First-principles data

| crystal | space group | method | remark | alloy formation enthalpy from the P3m1 parent compounds WMoSe3Te and WMoSe3S [meV/atom] |
|---|---|---|---|---|
| W2Mo2Se6TeS | #156 | optB88-vdW | doubtful: the cell and its end members may not have kept one structure | 7.851 |